Computed values

Calculations on a dangling bond of Si3≡C• type near the SiO2 interface with both polar faces of 4H-SiC (model 3) (0.8 Å into the 4H-SiC from interface 2, the C face, (000-1), of 4H-SiC against SiO2, total charge +1, reaction: C-H + H in a bond of the channel → bare C + H2) with HISS (remark: one path at one site in one model; the bonds that change differ from those named; the same calculation in HSE06 missed its lab check) yield an energy of the initial state relative to the neutral dangling bond alone, H2 in the gas and a hole at the valence edge of 4H-SiC of -2.18 eV, an energy of the transition state relative to the neutral dangling bond alone, H2 in the gas and a hole at the valence edge of 4H-SiC of 0.40 eV and an energy of the final state relative to the neutral dangling bond alone, H2 in the gas and a hole at the valence edge of 4H-SiC of 0.22 eV.